We ran LAK on r²SCAN geometries on the 96 O atoms in a-InGaZnO4 at a low density of 5.53 g/cm³ (defect-free, melt-quenched sample 4) (remark: such values missed their lab check; a learned potential made the glass) and found that its ¹⁷O C_Q magnitude averaged over all sites is 3.72 MHz, its site-averaged magnitude of the ¹⁷O NMR quadrupolar coupling C_Q (60 sites with 3 metal atoms in the first coordination shell) is 4.43 MHz and its site-averaged magnitude of the ¹⁷O NMR quadrupolar coupling C_Q (33 sites with 4 metal atoms in the first coordination shell) is 2.48 MHz.